{"compound": "an isolated pair of neutral Mg and Al atoms", "system": "lowest electronic state found, relative to the separate atoms", "method": "scalar-relativistic ωB97M-V", "remark": "not checked against measurements", "pair interaction energy at an interatomic distance of 0.8 Å [eV]": 101.2, "pair interaction energy at an interatomic distance of 0.9 Å [eV]": 64.66, "pair interaction energy at an interatomic distance of 1 Å [eV]": 43.54, "pair interaction energy at an interatomic distance of 1.1 Å [eV]": 30.75, "pair interaction energy at an interatomic distance of 1.2 Å [eV]": 22.57, "pair interaction energy at an interatomic distance of 1.3 Å [eV]": 17.00}
{"compound": "two-atom system of uncharged Ta and Ir in free space", "system": "lowest state found, referenced to the free atoms", "method": "scalar-relativistic ωB97M-V", "remark": "not checked against measurements", "pair interaction energy at an interatomic distance of 0.45 Å [eV]": 7419.1, "pair interaction energy at an interatomic distance of 0.5 Å [eV]": 5215.9, "pair interaction energy at an interatomic distance of 0.6 Å [eV]": 2630.9, "pair interaction energy at an interatomic distance of 0.7 Å [eV]": 1426.1, "pair interaction energy at an interatomic distance of 0.8 Å [eV]": 807.4, "pair interaction energy at an interatomic distance of 0.9 Å [eV]": 468.7}
{"compound": "an isolated pair of neutral Rb and Sr atoms", "system": "lowest electronic state found, relative to the separate atoms", "method": "scalar-relativistic MP2", "remark": "not checked against measurements", "pair interaction energy at an interatomic distance of 3.75 Å [eV]": 0.234, "pair interaction energy at an interatomic distance of 4 Å [eV]": 0.114}
{"compound": "an isolated pair of neutral Cl and Te atoms", "system": "lowest electronic state found, relative to the separate atoms", "method": "scalar-relativistic PBE0", "remark": "not checked against measurements", "pair interaction energy at an interatomic distance of 0.6 Å [eV]": 946.0, "pair interaction energy at an interatomic distance of 0.7 Å [eV]": 565.5, "pair interaction energy at an interatomic distance of 0.8 Å [eV]": 352.0, "pair interaction energy at an interatomic distance of 0.9 Å [eV]": 229.9, "pair interaction energy at an interatomic distance of 1 Å [eV]": 154.5, "pair interaction energy at an interatomic distance of 1.1 Å [eV]": 105.0}
{"compound": "two-atom system of uncharged He and Se in free space", "system": "lowest state found, referenced to the free atoms", "method": "scalar-relativistic LDA", "remark": "not checked against measurements", "pair interaction energy at an interatomic distance of 1.3 Å [eV]": 2.471, "pair interaction energy at an interatomic distance of 1.4 Å [eV]": 1.674, "pair interaction energy at an interatomic distance of 1.5 Å [eV]": 1.249, "pair interaction energy at an interatomic distance of 1.6 Å [eV]": 1.040, "pair interaction energy at an interatomic distance of 1.8 Å [eV]": 0.949, "pair interaction energy at an interatomic distance of 2 Å [eV]": 0.470}
{"compound": "two-atom system of uncharged Be and B in free space", "system": "lowest state found, referenced to the free atoms", "method": "scalar-relativistic LDA", "remark": "not checked against measurements", "pair interaction energy at an interatomic distance of 0.25 Å [eV]": 381.2, "pair interaction energy at an interatomic distance of 0.3 Å [eV]": 258.9, "pair interaction energy at an interatomic distance of 0.35 Å [eV]": 181.1, "pair interaction energy at an interatomic distance of 0.4 Å [eV]": 130.2, "pair interaction energy at an interatomic distance of 0.45 Å [eV]": 96.24, "pair interaction energy at an interatomic distance of 0.5 Å [eV]": 73.06}
{"compound": "two-atom system of uncharged Co and Cs in free space", "system": "lowest state found, referenced to the free atoms", "method": "scalar-relativistic PBE0", "remark": "not checked against measurements", "pair interaction energy at an interatomic distance of 0.3 Å [eV]": 9043.7, "pair interaction energy at an interatomic distance of 0.35 Å [eV]": 6080.1, "pair interaction energy at an interatomic distance of 0.4 Å [eV]": 4265.5, "pair interaction energy at an interatomic distance of 0.45 Å [eV]": 3032.8, "pair interaction energy at an interatomic distance of 0.5 Å [eV]": 2161.4, "pair interaction energy at an interatomic distance of 0.6 Å [eV]": 1170.3}
{"compound": "an isolated pair of neutral Rb and La atoms", "system": "lowest electronic state found, relative to the separate atoms", "method": "scalar-relativistic CCSD(T)", "remark": "not checked against measurements", "pair interaction energy at an interatomic distance of 1 Å [eV]": 269.4, "pair interaction energy at an interatomic distance of 1.1 Å [eV]": 187.4, "pair interaction energy at an interatomic distance of 1.2 Å [eV]": 131.5, "pair interaction energy at an interatomic distance of 1.3 Å [eV]": 93.21, "pair interaction energy at an interatomic distance of 1.4 Å [eV]": 66.33, "pair interaction energy at an interatomic distance of 1.5 Å [eV]": 47.26}
{"compound": "two-atom system of uncharged V and Ba in free space", "system": "lowest state found, referenced to the free atoms", "method": "scalar-relativistic ωB97M-V", "remark": "not checked against measurements", "pair interaction energy at an interatomic distance of 2.2 Å [eV]": 0.688, "pair interaction energy at an interatomic distance of 2.4 Å [eV]": 0.033}
{"compound": "an isolated pair of neutral K and Au atoms", "system": "lowest electronic state found, relative to the separate atoms", "method": "scalar-relativistic LDA", "remark": "not checked against measurements", "pair interaction energy at an interatomic distance of 0.7 Å [eV]": 671.1, "pair interaction energy at an interatomic distance of 0.8 Å [eV]": 397.4, "pair interaction energy at an interatomic distance of 0.9 Å [eV]": 241.8, "pair interaction energy at an interatomic distance of 1 Å [eV]": 151.4, "pair interaction energy at an interatomic distance of 1.1 Å [eV]": 96.78, "pair interaction energy at an interatomic distance of 1.2 Å [eV]": 62.36}
{"compound": "two-atom system of uncharged Rh and Ag in free space", "system": "lowest state found, referenced to the free atoms", "method": "scalar-relativistic r2SCAN", "remark": "not checked against measurements", "pair interaction energy at an interatomic distance of 1.4 Å [eV]": 36.88, "pair interaction energy at an interatomic distance of 1.5 Å [eV]": 23.30, "pair interaction energy at an interatomic distance of 1.6 Å [eV]": 14.55, "pair interaction energy at an interatomic distance of 1.8 Å [eV]": 5.061, "pair interaction energy at an interatomic distance of 2 Å [eV]": 0.677, "pair interaction energy at an interatomic distance of 2.2 Å [eV]": -1.119}
{"compound": "an isolated pair of neutral Al and Zn atoms", "system": "lowest electronic state found, relative to the separate atoms", "method": "scalar-relativistic PBE0", "remark": "not checked against measurements", "pair interaction energy at an interatomic distance of 0.5 Å [eV]": 768.0, "pair interaction energy at an interatomic distance of 0.6 Å [eV]": 448.9, "pair interaction energy at an interatomic distance of 0.7 Å [eV]": 269.5, "pair interaction energy at an interatomic distance of 0.8 Å [eV]": 158.5, "pair interaction energy at an interatomic distance of 0.9 Å [eV]": 95.49, "pair interaction energy at an interatomic distance of 1 Å [eV]": 59.86}
{"compound": "two-atom system of uncharged K and Cr in free space", "system": "lowest state found, referenced to the free atoms", "method": "scalar-relativistic LDA", "remark": "not checked against measurements", "pair interaction energy at an interatomic distance of 1.8 Å [eV]": 2.507, "pair interaction energy at an interatomic distance of 2 Å [eV]": 0.947, "pair interaction energy at an interatomic distance of 2.2 Å [eV]": 0.101, "pair interaction energy at an interatomic distance of 2.4 Å [eV]": -0.421, "pair interaction energy at an interatomic distance of 2.6 Å [eV]": -0.737, "pair interaction energy at an interatomic distance of 2.8 Å [eV]": -0.908}
{"compound": "an isolated pair of neutral Al and Pt atoms", "system": "lowest electronic state found, relative to the separate atoms", "method": "scalar-relativistic PBE0", "remark": "not checked against measurements; lacks spin-orbit coupling, which matters here", "pair interaction energy at an interatomic distance of 1.5 Å [eV]": 7.982, "pair interaction energy at an interatomic distance of 1.6 Å [eV]": 3.188, "pair interaction energy at an interatomic distance of 1.8 Å [eV]": -1.833, "pair interaction energy at an interatomic distance of 2 Å [eV]": -3.621}
{"compound": "two-atom system of uncharged Ga and Tl in free space", "system": "lowest state found, referenced to the free atoms", "method": "scalar-relativistic CCSD(T)", "remark": "not checked against measurements; lacks spin-orbit coupling, which matters here", "pair interaction energy at an interatomic distance of 1.1 Å [eV]": 133.6, "pair interaction energy at an interatomic distance of 1.2 Å [eV]": 84.35, "pair interaction energy at an interatomic distance of 1.3 Å [eV]": 53.71, "pair interaction energy at an interatomic distance of 1.4 Å [eV]": 34.39, "pair interaction energy at an interatomic distance of 1.5 Å [eV]": 22.02, "pair interaction energy at an interatomic distance of 1.6 Å [eV]": 14.00}
{"compound": "two-atom system of uncharged Rh and W in free space", "system": "lowest state found, referenced to the free atoms", "method": "scalar-relativistic CCSD(T)", "remark": "not checked against measurements; lacks spin-orbit coupling, which matters here", "pair interaction energy at an interatomic distance of 1.1 Å [eV]": 135.1, "pair interaction energy at an interatomic distance of 1.2 Å [eV]": 80.12, "pair interaction energy at an interatomic distance of 1.3 Å [eV]": 46.35, "pair interaction energy at an interatomic distance of 1.4 Å [eV]": 25.54, "pair interaction energy at an interatomic distance of 1.5 Å [eV]": 12.82, "pair interaction energy at an interatomic distance of 1.6 Å [eV]": 5.167}